First-principles data

* CaNi2Ga2, (100) film, about 8 Å thick: HISS work function 3.91 eV
* Sc2RuGeSi (C2/m), (010) surface, 4.0 Å film: DFT-PBEsol work function 4.06 eV
* Fr2WOCl5 (I4mm), (100)-oriented surface, 7.1 Å thin film: DFT-r2SCAN work function 4.43 eV
* TiVO4 (Pmma), (100)-oriented surface, 3.8 Å thin film: r2SCAN+D3(BJ)-ATM work function 4.95 eV
* YTi2Al4 (I4/mmm), (100)-oriented surface, 10.3 Å thin film: r2SCAN+SOC work function 4.45 eV
* RuB (Immm), (010)-oriented surface, 12.3 Å thin film: DFT-HSE06 work function 5.50 eV
* CaScSe2 (R-3m), (11-20) surface, 7.9 Å film: DFT-r2SCAN work function 2.66 eV
* Hf6ZnSn2 (P-62m), (10-10)-oriented surface, 13.2 Å thin film: DFT-r2SCAN work function 4.06 eV
* Ti2V2Ir (I4/mmm), (101) surface, 11.9 Å film: BLYP work function 2.33 eV
* Nb2V2C3 (C2/m), (001)-oriented surface, 5.0 Å thin film: SOGGA work function 3.96 eV
* AuAgIn, thin film exposing the (001) face, t ≈ 9 Å, outermost Au atoms replaced with Ni: DFT-r2SCAN work function 4.51 eV
* CuIn, thin film exposing the (10-10) face, t ≈ 11 Å, outermost In atoms replaced with Au: DFT-r2SCAN work function 4.64 eV
* NiAu2In, (100) film, about 8 Å thick ({110} on the underlying tetragonal axes): DFT-PBEsol work function 4.80 eV
* Y2SnTe4 (C2/m), (001)-oriented surface, 6.8 Å thin film: HSE12s+SOC work function 5.46 eV
* FeAl6Si2 (P-62m), (10-10)-oriented surface, 17.3 Å thin film: BEEF-vdW work function 4.15 eV
* Ir2CoAl, thin film exposing the (11-20) face, t ≈ 8 Å, outermost Al atoms replaced with Ag: DFT (LDA) work function 4.76 eV
* Ni2AgCuAl6 (P3m1), (11-20)-oriented surface, 8.2 Å thin film: vdW-DF-cx work function 4.67 eV
* MnFe3PtPd (Pmm2), (110)-oriented surface, 8.5 Å thin film: r2SCAN+rVV10 work function 4.84 eV
* Ni8Ga2Sb (C2/m), (001) surface, 10.9 Å film: HSEsol work function 4.55 eV
* PtNi6Zn2 (C2/m), (100)-oriented surface, 7.6 Å thin film: HISS (remark: doubtful) work function 4.21 eV
* La4YSn3 (I4/mcm), (101)-oriented surface, 8.3 Å thin film: DFT-r2SCAN work function 3.11 eV
* Ba4Ag2N, thin film exposing the (010) face, thickness ≈ 12 Å, indices referred to the ordered cell, Pb substituted for the outermost Ba: DFT-HSE06 work function 2.91 eV
* BaGeAs (P-6m2), (11-20)-oriented surface, 9.2 Å thin film: DFT (LDA) work function 3.37 eV
* Zr2MoSi6 (C222), (001) surface, 20.0 Å film: DFT-PBEsol work function 3.43 eV